Calculated properties

CNi3Ta8 (P422, tetragonal); r2SCAN meta-GGA; mass density: 15.26 g cm⁻³; avg. NN distance r_NN: 2.490 Å; cell parameter a: 6.033 Å; unit-cell edge length c: 4.889 Å; mean Ni-site bond distance (CN = 10): 2.564 Å
Bi4P2Se3 (P-3m1); HSE06+D3; mass density: 7.792 g cm⁻³; avg. NN distance r_NN: 2.839 Å; cell parameter a: 4.096 Å; unit-cell edge length c: 16.64 Å; mean P-site bond distance (CN = 6): 2.910 Å
GaIn2N4Sc (Cmmm, orthorhombic); HSE06 hybrid DFT; mass density: 7.247 g cm⁻³; avg. NN distance r_NN: 2.198 Å; cell parameter a: 6.383 Å; unit-cell edge length b: 8.937 Å; unit-cell edge length c: 3.216 Å; mean Ga-site bond distance (CN = 6): 2.220 Å
SnTa (I4/mmm, tetragonal); DFT (PBEsol); mass density: 11.28 g cm⁻³; avg. NN distance r_NN: 2.835 Å; cell parameter a: 3.419 Å; unit-cell edge length c: 15.09 Å; mean Ta-site bond distance (CN = 13): 3.043 Å
hcp Cu (P63/mmc); r2SCAN meta-GGA; mass density: 9.180 g cm⁻³; avg. NN distance r_NN: 2.533 Å; cell parameter a: 2.534 Å; unit-cell edge length c: 4.135 Å; mean Cu-site bond distance (CN = 12): 2.533 Å [observed: Cu (fcc, Fm-3m): density = 8.9 g/cm³ (298 K)]
LaOTi (P4/nmm, tetragonal); r2SCAN meta-GGA; mass density: 6.260 g cm⁻³; avg. NN distance r_NN: 2.223 Å; cell parameter a: 3.634 Å; unit-cell edge length c: 8.145 Å; mean La-site bond distance (CN = 5): 2.595 Å
Na2InNbO4 (I-42m); r2SCAN meta-GGA; mass density: 4.021 g cm⁻³; avg. NN distance r_NN: 2.087 Å; cell parameter a: 5.837 Å; unit-cell edge length c: 7.702 Å; mean In-site bond distance (CN = 8): 2.996 Å
NaSr2AcTe2Se2 (P2/m); HSE06 hybrid DFT; mass density: 5.159 g cm⁻³; avg. NN distance r_NN: 3.173 Å; cell parameter a: 7.955 Å; unit-cell edge length b: 4.547 Å; unit-cell edge length c: 7.987 Å; β (conventional cell): 110.9 °
AlYZr2 (P4/mmm, tetragonal); r2SCAN meta-GGA; mass density: 5.468 g cm⁻³; avg. NN distance r_NN: 3.175 Å; cell parameter a: 4.494 Å; unit-cell edge length c: 4.485 Å; mean Y-site bond distance (CN = 12): 3.176 Å
BrCl11Cs4Sn4 (Pm, monoclinic); r2SCAN meta-GGA; mass density: 3.722 g cm⁻³; avg. NN distance r_NN: 2.849 Å; cell parameter a: 9.116 Å; unit-cell edge length b: 4.320 Å; unit-cell edge length c: 16.72 Å; β (conventional cell): 90.31 °
CoFe2Sn3 (Cmmm, orthorhombic); r2SCAN meta-GGA; mass density: 7.988 g cm⁻³; avg. NN distance r_NN: 2.668 Å; cell parameter a: 5.283 Å; unit-cell edge length b: 9.196 Å; unit-cell edge length c: 4.509 Å; mean Fe-site bond distance (CN = 10): 2.677 Å
MgS2Zn (R-3m, rhombohedral); HSE06 hybrid DFT; mass density: 2.765 g cm⁻³; avg. NN distance r_NN: 2.248 Å; cell parameter a: 3.957 Å; unit-cell edge length c: 20.43 Å; mean Zn-site bond distance (CN = 2): 2.124 Å
InTa2 (I4/mmm, tetragonal); r2SCAN meta-GGA; mass density: 13.79 g cm⁻³; avg. NN distance r_NN: 2.864 Å; cell parameter a: 3.491 Å; unit-cell edge length c: 9.420 Å; mean Ta-site bond distance (CN = 4): 2.798 Å
Co2Gd2Ge3Si3 (C2, monoclinic); DFT (PBEsol); mass density: 7.473 g cm⁻³; avg. NN distance r_NN: 2.377 Å; cell parameter a: 5.855 Å; unit-cell edge length b: 9.515 Å; unit-cell edge length c: 5.860 Å; β (conventional cell): 90.48 °
BiClZn (Cmcm, orthorhombic); r2SCAN+D3(BJ); mass density: 6.126 g cm⁻³; avg. NN distance r_NN: 2.490 Å; cell parameter a: 4.860 Å; unit-cell edge length b: 16.77 Å; unit-cell edge length c: 4.122 Å; mean Cl-site bond distance (CN = 2): 2.385 Å
In5N2PSbAs (Cm); r2SCAN meta-GGA; mass density: 6.009 g cm⁻³; avg. NN distance r_NN: 2.358 Å; cell parameter a: 21.24 Å; unit-cell edge length b: 3.981 Å; unit-cell edge length c: 5.615 Å; β (conventional cell): 105.0 °
AuLa5S8 (I-4, tetragonal); r2SCAN meta-GGA; mass density: 5.720 g cm⁻³; avg. NN distance r_NN: 2.843 Å; cell parameter a: 8.676 Å; unit-cell edge length c: 8.854 Å; mean Au-site bond distance (CN = 4): 2.801 Å
2H delafossite silver indium oxide; HSE06 hybrid DFT; mass density: 7.115 g cm⁻³; avg. NN distance r_NN: 2.108 Å; cell parameter a: 3.300 Å; unit-cell edge length c: 12.60 Å; mean In-site bond distance (CN = 6): 2.184 Å
Cu2Ga3Y (P6/mmm, hexagonal); r2SCAN meta-GGA; mass density: 7.290 g cm⁻³; avg. NN distance r_NN: 2.613 Å; cell parameter a: 5.260 Å; unit-cell edge length c: 4.041 Å; mean Cu-site bond distance (CN = 6): 2.528 Å
silicon disulfide (P4_2/mnm, tetragonal); r2SCAN meta-GGA; mass density: 2.874 g cm⁻³; avg. NN distance r_NN: 2.222 Å; cell parameter a: 5.686 Å; unit-cell edge length c: 3.295 Å; mean S-site bond distance (CN = 3): 2.325 Å [observed: SiS2 (orthorhombic, Ibam): density = 2.02 g/cm³]
I7PbScSn (Cm, monoclinic); r2SCAN meta-GGA; mass density: 5.123 g cm⁻³; avg. NN distance r_NN: 3.028 Å; cell parameter a: 14.91 Å; unit-cell edge length b: 4.292 Å; unit-cell edge length c: 13.50 Å; β (conventional cell): 109.1 °
Br3ClGe2Y4 (Cm, monoclinic); r2SCAN+D3(BJ); mass density: 4.555 g cm⁻³; avg. NN distance r_NN: 2.869 Å; cell parameter a: 20.65 Å; unit-cell edge length b: 4.106 Å; unit-cell edge length c: 7.106 Å; β (conventional cell): 110.1 °
Ti4ZrCu (P4/mmm); r2SCAN meta-GGA; mass density: 5.560 g cm⁻³; avg. NN distance r_NN: 2.777 Å; cell parameter a: 2.934 Å; unit-cell edge length c: 12.01 Å; average distance from the Ti site to its first coordination shell: 2.901 Å
CoGe4La2Mn3 (C222, orthorhombic); r2SCAN meta-GGA; mass density: 6.808 g cm⁻³; avg. NN distance r_NN: 2.653 Å; cell parameter a: 5.942 Å; unit-cell edge length b: 10.94 Å; unit-cell edge length c: 5.942 Å; average distance from Mn to its 4 nearest neighbors: 2.552 Å
BMg2Pt4Zn2 (I4/mmm, tetragonal); r2SCAN meta-GGA; mass density: 12.35 g cm⁻³; avg. NN distance r_NN: 2.267 Å; cell parameter a: 5.755 Å; unit-cell edge length c: 7.880 Å; average distance from the Zn site to its first coordination shell: 2.220 Å
CuHf3N4 (Pm-3m, cubic); DFT (PBEsol); mass density: 12.32 g cm⁻³; avg. NN distance r_NN: 2.226 Å; cell parameter a: 4.452 Å; mean Cu-site bond distance (CN = 6): 2.226 Å
C3Zn2 (C2/m, monoclinic); r2SCAN meta-GGA; mass density: 4.782 g cm⁻³; avg. NN distance r_NN: 1.623 Å; cell parameter a: 6.158 Å; unit-cell edge length b: 3.586 Å; unit-cell edge length c: 5.746 Å; β (conventional cell): 114.1 °
C3S2SeY6 (C2/m, monoclinic); r2SCAN meta-GGA; mass density: 5.073 g cm⁻³; avg. NN distance r_NN: 2.597 Å; cell parameter a: 6.475 Å; unit-cell edge length b: 11.21 Å; unit-cell edge length c: 6.777 Å; β (conventional cell): 108.6 °
Co5IrNi3 (P31m, trigonal); r2SCAN meta-GGA; mass density: 10.95 g cm⁻³; avg. NN distance r_NN: 2.473 Å; cell parameter a: 4.343 Å; unit-cell edge length c: 6.153 Å; average distance from Ir to its 12 nearest neighbors: 2.522 Å; average distance from Co to its 12 nearest neighbors: 2.506 Å
TaV2C3 (P-6m2); DFT (PBEsol); mass density: 8.947 g cm⁻³; avg. NN distance r_NN: 2.139 Å; cell parameter a: 2.900 Å; unit-cell edge length c: 16.25 Å; mean V-site bond distance (CN = 6): 2.119 Å
RhScTe (F-43m, cubic), +2.25% biaxial strain in the (001) plane; HSE06 hybrid DFT; mass density: 7.300 g cm⁻³; avg. NN distance r_NN: 2.731 Å; shortest Rh–X distance (X in the first shell): 2.731 Å; longest Rh–neighbour distance in the first coordination sphere: 2.731 Å; strain perpendicular to the (001) plane: -1.962 %
CsHNaP (P3m1, trigonal); r2SCAN meta-GGA; mass density: 2.830 g cm⁻³; avg. NN distance r_NN: 2.235 Å; cell parameter a: 5.103 Å; unit-cell edge length c: 4.888 Å; mean Cs-site bond distance (CN = 3): 3.124 Å